DFT results

anisotropic Eliashberg theory in PBEsol predicts that AlCaLi (space group Imma) has a T$_{c}$ obtained by solving the anisotropic Eliashberg equations of 0.0 K.
anisotropic Eliashberg theory in PBEsol predicts that PtBiTe (space group P3m1) has a T$_{c}$ obtained by solving the anisotropic Eliashberg equations of 1.0 K. Experimentally, PtBiTe (C2, Pa-3) has a superconducting temperature of 1.15 K.
anisotropic Eliashberg theory in PBEsol gives La$_{3}$Li$_{5}$ (space group P4/mmm) a T$_{c}$ obtained by solving the anisotropic Eliashberg equations of 5.0 K.
anisotropic Eliashberg theory in PBEsol gives AgLi$_{2}$Ge$_{2}$ (space group I4$_{1}$/amd) a T$_{c}$ obtained by solving the anisotropic Eliashberg equations of 0.0 K.
anisotropic Eliashberg theory in PBEsol predicts that Pb$_{2}$InTl (space group P4/mmm) has a T$_{c}$ obtained by solving the anisotropic Eliashberg equations of 3.8 K.
anisotropic Eliashberg theory in PBEsol gives Be$_{3}$Pt$_{2}$Mg$_{3}$ (space group R$\bar{3}$m) a T$_{c}$ obtained by solving the anisotropic Eliashberg equations of 5.2 K.
anisotropic Eliashberg theory in PBEsol gives thorium monotelluride (ThTe) (space group Pm$\bar{3}$m) a T$_{c}$ obtained by solving the anisotropic Eliashberg equations of 0.0 K.
anisotropic Eliashberg theory in PBEsol gives Li2PdAl (space group F-43m) a T$_{c}$ obtained by solving the anisotropic Eliashberg equations of 0.1 K.
anisotropic Eliashberg theory in PBEsol gives Zn$_{2}$Sr (space group P6/mmm) a T$_{c}$ obtained by solving the anisotropic Eliashberg equations of 1.0 K.
anisotropic Eliashberg theory in PBEsol predicts that Cu$_{2}$Ba$_{2}$Se (space group R$\bar{3}$m) has a T$_{c}$ obtained by solving the anisotropic Eliashberg equations of 0.0 K.
anisotropic Eliashberg theory in PBEsol predicts that Ir$_{3}$LaCaLi (space group R3m) has a T$_{c}$ obtained by solving the anisotropic Eliashberg equations of 3.8 K.
anisotropic Eliashberg theory in PBEsol predicts that Zr$_{2}$BaP$_{3}$ (space group P$\bar{3}$m1) has a T$_{c}$ obtained by solving the anisotropic Eliashberg equations of 0.2 K.